First-principles data

When Al2LiSc3 (P4/mmm, No. 123) is calculated with PET-MAD-S 1.6 (machine-learned potential), the formation enthalpy is -0.29 eV/atom.

We ran PBEsol on RbSbTe2 (R3m, No. 160) and found that its formation enthalpy is -0.49 eV/atom.

When Y2BaS3 (P-3m1, No. 164) is calculated with PBEsol, the formation enthalpy is -2.15 eV/atom.

When AuRaSF (P4/nmm, No. 129) is calculated with LDA+SOC (remark: doubtful: it includes the strain energy of another functional's geometry), the formation enthalpy is -1.93 eV/atom.

We ran r2SCAN on Sr2Li2PAs (P-6m2, No. 187) and found that its formation enthalpy is -1.19 eV/atom.

When Sn3Si11 (I-4m2, No. 119) is calculated with r2SCAN, the formation enthalpy is 0.11 eV/atom.

We ran N12 on SnInAuAg3 (P3m1, No. 156) and found that its formation enthalpy is -0.04 eV/atom.

We ran r2SCAN on Ga3BSb4 (R3m, No. 160) and found that its formation enthalpy is 0.03 eV/atom.

We ran SG4 on PdPt4La (P-6m2, No. 187) and found that its formation enthalpy is -0.70 eV/atom.

When Cu2AlBSe4 (I-4) is calculated with HSE06, the formation enthalpy is -0.51 eV/atom.

We ran r2SCAN on NiCo2FeN (P4/mmm, No. 123) and found that its formation enthalpy is -0.02 eV/atom.

When Ga2PtRh3 (P2/m, No. 10) is calculated with TPSS (remark: doubtful: it includes the strain energy of another functional's geometry), the formation enthalpy is -0.51 eV/atom.